DFT results

## SnTaZr$_2$ (space group Cmcm)
DFT-r2SCAN results
density: 9.526 g/cm³
mean distance to the nearest neighbour: 2.930 Å
lattice constant a: 6.643 Å
lattice constant b: 10.12 Å
lattice constant c: 5.000 Å
mean distance from the Zr site to its 12 nearest neighbours: 3.121 Å